First-principles data

When ZrWMo2N4 (P-3m1) is calculated with PBEsol, the ΔE$_{f}$ is -0.78 eV atom⁻¹.
When ordered W$_{0.75}$Mo$_{0.25}$SeTe (Pm) (under uniaxial strain of +2.4% in the [100] direction, other dimensions fixed) is calculated with LDA, the harmonic average of the effective mass of holes over crystal directions is 1.128 m_e.